Calculations on CaPd2NiGa4 (R-3m) with r2SCAN+rVV10 yield a D(E) averaged from about 0.4 eV below to about 0.4 eV above EF of 0.371 states/eV per atom.

With AM05, we obtain for Ba2CuO3 (Immm) a D(E) averaged from about 0.4 eV below to about 0.4 eV above EF of 0.127 states/eV per atom.

With DFT (r2SCAN), we obtain for Ni substituting for Co (site 2 of 2) in MnFeCo2 (I-4m2) (25% Ni) a D(E) averaged from about 0.4 eV below to about 0.4 eV above EF of 0.948 states/eV per atom, a spin polarization near the Fermi level of -45.75 %, a total magnetic moment per cell of 17.55 μ_B and a maximum spin magnetic moment on a single atom of 3.245 μ_B.

With vdW-DF2, we obtain for ScCoCuSn (F-43m) a D(E) averaged from about 0.4 eV below to about 0.4 eV above EF of 0.841 states/eV per atom.

With SOGGA11, we obtain for Zr3MoAl2N2 (P3m1) a D(E) averaged from about 0.4 eV below to about 0.4 eV above EF of 0.461 states/eV per atom.

With hybrid DFT (HSE06), we obtain for the W_Nb defect (site 1 of 2) in NbSe2 (P63/mmc) (25% W substitution) a D(E) averaged from about 0.4 eV below to about 0.4 eV above EF of 0.467 states/eV per atom.

Calculations on the neutral Co_Se defect (next to 1 Co and 3 Cr) in InCr4CoSe8 (F-43m) (supercell of 28 atoms) with N12 (remark: doubtful) yield a D(E) averaged from about 0.4 eV below to about 0.4 eV above EF of 0.508 states/eV per atom, a spin polarization near the Fermi level of 60.65 %, a total magnetic moment per cell of 18.48 μ_B and a maximum spin magnetic moment on a single atom of 2.836 μ_B.

With rMS-RPBEl, we obtain for bismuth on the aluminum site in Cr3Si-type Mo3Al (1 in 8) a D(E) averaged from about 0.4 eV below to about 0.4 eV above EF of 0.478 states/eV per atom.

With LAK, we obtain for the W_Nb defect in NbIr (P4/mmm) (12.5% W substitution) a D(E) averaged from about 0.4 eV below to about 0.4 eV above EF of 0.627 states/eV per atom.

With hybrid DFT (HSE06), we obtain for Ga substituting for In in Mg2Ag3In (Cmmm) (16.7% Ga) a D(E) averaged from about 0.4 eV below to about 0.4 eV above EF of 0.210 states/eV per atom.

Calculations on BaNiGe3 (Fmm2) with DFT-PBEsol yield a D(E) averaged from about 0.4 eV below to about 0.4 eV above EF of 0.369 states/eV per atom.

With DFT (LDA), we obtain for La2Co2Si (R-3m) a D(E) averaged from about 0.4 eV below to about 0.4 eV above EF of 1.072 states/eV per atom.

With HSEsol, we obtain for a neutral Y vacancy (next to 3 Mg, 12 Rh and 1 Y) in MgY3Rh8 (Cm) (36-atom cell) a D(E) averaged from about 0.4 eV below to about 0.4 eV above EF of 0.543 states/eV per atom.

Calculations on a neutral Si vacancy (next to 2 Co, 2 Ir and 1 Si) in La2Ir3CoSi4 (P-4m2) (30-atom cell) with DFT (r2SCAN) yield a D(E) averaged from about 0.4 eV below to about 0.4 eV above EF of 0.461 states/eV per atom.

Calculations on Cu substituting for Mg (site 1 of 4) in Ca3Mg8La (R3m) (1 in 32) with hybrid DFT (HSE06) yield a D(E) averaged from about 0.4 eV below to about 0.4 eV above EF of 0.601 states/eV per atom.

Calculations on BaNiGe (Cmce) with DFT-PBEsol yield a D(E) averaged from about 0.4 eV below to about 0.4 eV above EF of 0.710 states/eV per atom, a shear modulus (VRH average) of 20.92 GPa, an E_Hill of 56.02 GPa, a VRH Poisson's ratio of 0.339, a longitudinal wave velocity of the polycrystalline aggregate of 3.745 km/s and an aggregate shear-wave velocity VS of 1.847 km/s.